## C8H5ClN2O6 [P-1, no. 2]
HISS+SOC results
theoretical bandgap energy: 4.20 eV

## InAl4Sb5 [Imm2, no. 44]
GW (G₀W₀@r2SCAN) results
theoretical direct band gap: 1.747 eV